Task: estimate the PBEsol result for the band of the antisymmetric stretch of H bonded to Mo and Si (mixed with the symmetric stretch of H bonded to Mo and Si; 2 modes per cell) at the reacting site after the step SiH3(NiPr2) → SiH3* + NiPr2* on bare Mo(110) surface (1.1 nm² cell) (remark: not checked against measurements; the product may have lower forms).
Answer: IR intensity per cell with the field normal to the surface 0.3 km/mol

Q: What does HISS give for a vacancy–sulfur defect pair (V(O)–S(O)) in baddeleyite-type HfO₂ (on the O site with 3 Hf neighbours at a mean 2.08 Å and the O site with 3 Hf neighbours at a mean 2.08 Å, net spin 0 μB at charge 0 and 1 μB at charge -1, in a metastable form at charge 0) (remark: one charge is never the lowest (negative U); the host also self-traps holes; such values missed their lab check)?
A: The emission FWHM at 0 K for hole capture in charge state -1 is 0.48 eV.

Q: What does r2SCAN on HSE06 geometries give for a zinc–hafnium defect pair (Zn(Ga)–Hf(In)) in GaInO₄Zn (space group P2/m) (Ga and Zn ordered in rows, charge +1, spin 1/2, on the In site with 6 O at a mean 2.19 Å, about Cs symmetry, nucleus: Zn with 4 O at 1.96 to 1.99 Å, part of the defect, 2.64 Å from the atom with the most spin)?
A: The quadrupole coupling constant of ⁶⁷Zn is 4.76 MHz and the integrated spin magnetization in the atom's Voronoi volume is 0.013 electrons.

Task: estimate the TASK on r2SCAN geometries result for ZnO:Mo (P6₃mc) with [Mo] = 5.9×10²⁰ cm⁻³ (1.39% of Zn sites) (periodic array of neutral dopants, at the undoped r2SCAN lattice, site symmetry 3m, no spin-orbit coupling) (remark: not checked against measurements).
Answer: calculated mean energy of the majority-spin Mo d level in the gap relative to the VBM 1.00 eV, calculated minimum energy of the spin-majority Mo d level in the band gap, measured from the valence band maximum 1.00 eV, calculated upper band edge of the in-gap Mo d level (majority spin) above the VB edge 1.01 eV, filling fraction of the majority-spin Mo d state in the bandgap 100 % and molybdenum share of the majority-spin Mo d band in the band gap 70 %

Q: What does HSE06 give for interstitial beryllium (Beᵢ) diffusion in InP (path: the lowest for long-range travel, charge +2)?
A: The migration energy barrier is 1.08 eV.

Task: estimate the harmonic transition-state theory on rev-vdW-DF2 result for the reaction HCOOH* → CHOH* + O* on Ru(0001) precovered with 2.0 CH2CHCHCH2 per nm² (1.02 nm² cell) (remark: this method missed its lab check on clean surfaces' barriers; an adsorbed state may be short-lived).
Answer: common logarithm of the rate constant of the back reaction in s⁻¹ per site, at 300 °C and unit coverages 2.6

Task: estimate the r2SCAN with a full core hole result for an O atom (neighbours In at 2.02 Å (which has 4 O), In at 2.10 Å (5 O), In at 2.12 Å (6 O); 3.16 Å from the defect) at an O vacancy (charge +2; the missing O was bonded to 2 In and 1 Ga; nearest metals Ga at 2.1 Å, In at 2.5 Å, In at 2.7 Å, In at 3.1 Å and In at 3.2 Å) in amorphous indium-gallium oxide (3:1 In:Ga) (remark: such values missed their lab check; a learned potential made the glass).
Answer: E_onset(with defect) − E_onset(without defect) for the same atom's O K-edge absorption -0.66 eV and O K-edge absorption centroid shift relative to the same atom without the defect 0.11 eV

Q: What does PBEsol give for a 5-atom Zn cluster on TiN(111) capped by 1 ML NH occupying the N sites of the following layer (lowest form found, unreacted with the surface) (remark: the same calculation in r2SCAN+rVV10 missed its lab check; includes a change of depth between the clusters; an idealized termination)?
A: The E_frag (3 + 2 atoms, fragments adsorbed) is 1.56 eV.

Q: What does transition-state theory on ωB97M-V//r2SCAN+rVV10 give for the ligand transfer F* + Hacac → acac* + HF, which hands acac to a top Ga atom (originally bonded to 5 F) on a-GaF₃ (1.39 nm² cell) (remark: r2SCAN+rVV10 missed its lab check on barriers; a lower path may exist; one site of one small amorphous model; the products lie above the transition state)?
A: The common logarithm of the elementary-step rate constant in s⁻¹ at 150 °C, referenced to the adsorbed state is 2.9, the common logarithm of the elementary-step rate constant in s⁻¹ at 250 °C, referenced to the adsorbed state is 4.8 and the common logarithm of the elementary-step rate constant in s⁻¹ at 350 °C, referenced to the adsorbed state is 6.1.

Task: estimate the HSE06 ΔSCF on r2SCAN+rVV10 geometries result for an O atom (in F4HO2W; bonded to H and O; donating an H bond to O) of the adsorbed product of the step O-WF5* + H2O2 → O-WF4(OOH)* + HF (earlier: WF6 binds at O-H and loses F as HF) on hydroxylated α-cristobalite SiO₂(101) (single silanols, 4.9 OH/nm²) (coverage 0.61 per nm²) (remark: not checked against measurements; the product may have lower forms; less sure, as electrons probably drifted into a level that the hole pulls down).
Answer: O 1s core-level shift with respect to O bound to H and another O in gaseous H₂O₂ -1.13 eV

Task: estimate the RPBE result for an adsorbed Pt monomer on compressively strained W(110) (1.5%, biaxial) (remark: not checked against measurements).
Answer: lowest hopping diffusion barrier 0.573 eV

Task: estimate the HSE06 on r2SCAN+rVV10 geometries result for (Sc, V)-codoped t-HfO₂ (P42/nmc) with dopants on 9.38% and 9.38% of cation sites, respectively (stress-free, one quasi-random Hf26Sc3V3O64 cell) (remark: the same calculation in r2SCAN+rVV10 missed its lab check; the tetragonal cell is distorted, and is tetragonal only on average).
Answer: total energy difference with respect to the polar Pca2_1 polymorph -14.8 meV per formula unit